Calculations on Ba₅Ta₂O₁₁ [C2/c] with DFT (r2SCAN) yield an electron density of states mass of 2.6 m_e, an effective density of conduction states at 300 K of 1e+20 per cm³, a distance to the next conduction band of 0.03 eV, a hole mass of 4.4 m_e, a hole density of states mass of 5.3 m_e and an effective density of valence states at 300 K of 3e+20 per cm³.
With DFT (r2SCAN), we obtain for InSbS₄ [Imma] a hole mass (along a) of 0.37 m_e, a hole mass (along b) of 5.7 m_e and a hole mass (along c) of 14 m_e.
With DFT (r2SCAN), we obtain for In₂Zn₂Pd₃ [C2/m] a states at the Fermi level of 0.32 per eV per atom.
Calculations on Pd₆Ca₂P [C2/m] with DFT (r2SCAN) yield an electrons per atom (filled shells, Pd 4d) of 9.4, a band centre from the Fermi level (filled shells, Pd 4d) of -3.06 eV, an electrons per atom (filled shells, P 3p) of 3.5 and a band centre from the Fermi level (filled shells, P 3p) of -5.30 eV.
Calculations on Ta₆EuO₁₆ [Amm2] with DFT (r2SCAN) yield a field gradient Vzz (Eu) of 16.0 ×10²¹ V/m², a field gradient's asymmetry (Eu) of 0.27, a quadrupole coupling size (Eu) of 349 MHz and a highest NQR line (Eu) of 103 MHz.
With r2SCAN+rVV10, we obtain for KYMgBr6 [P-31c] a gap slope with pressure of -29.3 meV/GPa, a theoretical gap slope with log volume of 0.46 eV, a theoretical least direct gap slope with log volume of 0.25 eV and a hydrostatic bulk modulus of 15.6 GPa.
Calculations on ordered V₃Sn₀.₅Ge₀.₅ [Amm2] with DFT (r2SCAN) yield a volume of 14.5 Å³/atom.
With DFT (r2SCAN), we obtain for Fe₂Mo Laves phase a net magnetic moment of 1.79 μB/atom.